1. beta-carborundum, P_Si-Al_Si associate, in its lowest form at each charge: r²SCAN (remark: not checked against measurements) algebraically smallest eigenvalue of P_ij, the elastic dipole tensor, in the 0 charge state (positive if the crystal expands) 0.9 eV, intermediate principal elastic dipole component, charge 0 (sign convention: positive = expansive) 1.3 eV, maximum eigenvalue of the elastic dipole tensor P_ij for q = 0 (positive = expansive) 1.9 eV
2. hafnium(IV) oxide in Pca2_1, No. 29, Zr_Hf-F_O associate, in its lowest form at each charge: HSE (remark: the supercell may bias an open shell's anisotropy; not checked against measurements) algebraically smallest eigenvalue of P_ij, the elastic dipole tensor, in the 0 charge state (positive if the crystal expands) 1.3 eV, intermediate principal elastic dipole component, charge 0 (sign convention: positive = expansive) 4.3 eV, maximum eigenvalue of the elastic dipole tensor P_ij for q = 0 (positive = expansive) 9.0 eV
3. α-Al2O3 in R-3c, C on O's site next to Zn on Al's site, in its lowest form at each charge: HSE (remark: not checked against measurements) lowest principal value of the elastic dipole tensor for q = +1, E_F = E_VBM (positive = expansive) 5.4 eV, middle of the three eigenvalues of the elastic dipole P, charge state q = +1, Fermi level pinned at the VBM, P > 0 for expansion 14.3 eV, maximum eigenvalue of the elastic dipole tensor P_ij for q = +1 and E_F = E_VBM (positive = expansive) 23.8 eV